{"compound": "α-quartz SiO2(0001) surface with a geminal silanol density of 9.7 nm⁻²", "system": "ordered monolayer of the aminosilane C6H17NSi (O-H* + R-SiMe2(NMe2) → O-SiMe2R* + HNMe2, R = ethyl), grafting density 1.95 molecules/nm², 2 per simulation cell", "method": "rev-vdW-DF2", "mean number of bonds to the surface [per molecule]": 1, "mean bond length from the molecule's Si to the surface's O [Å]": 1.70}
{"compound": "clean W(110) single-crystal surface", "system": "ordered monolayer of the phosphonic acid C6H7O3P (R-PO(OH)2 → RPO3* + H2, R = phenyl), grafting density 4.72 molecules/nm², 2 per simulation cell", "method": "rev-vdW-DF2", "mean number of bonds to the surface [per molecule]": 3, "mean bond length from the molecule's O to the surface's W [Å]": 2.05}